Within HSE06+D3(BJ), an O vacancy with added N near the interface of amorphous Al2O3 on monolayer WSe2 (in the amorphous Al2O3, 1.7 Å away from interface 1) (remark: one site in one model; shallow levels aren't counted) is found to have a charge state stable throughout the bandgap of single-layer WSe2 of -1 e.

Within HSE06+D3(BJ), an O vacancy with 2 La in place of 2 Hf beside it near the interface of amorphous HfO2 on monolayer WSe2 (2.0 Å into the amorphous HfO2 from interface 1) (remark: one site in one model; shallow levels aren't counted) is found to have a charge state stable throughout the bandgap of single-layer WSe2 of 0.00 e.